Simulation summary

Task: estimate the r2SCAN+rVV10 result for the etch step *GaF + HF(g) → *GaF-F + H (on 1 N) (HF splitting its H-F bond) on GaN(0001), with three F for every four top Ga atoms (at a site where one N atom starts bonded to Ga at 1.95, Ga at 1.95, Ga at 1.95, Ga at 1.97 Å, 1.05 nm² cell) (remark: the polar slab has an unscreened field; the saddle covers only a later part of the step).
Answer: Ga-F separation at the saddle point (bond formed in the reaction) 1.91 angstrom, r(F-H) at the TS, bond broken 1.14 angstrom and lower bound for the TS imaginary mode (magnitude) 805 cm-1